Within HSE06 hybrid DFT, NbHfZr2Se8 (C2/m, monoclinic) (+2% (100) biaxial strain) is found to have a computed VBM–CBM gap of 0.00 eV.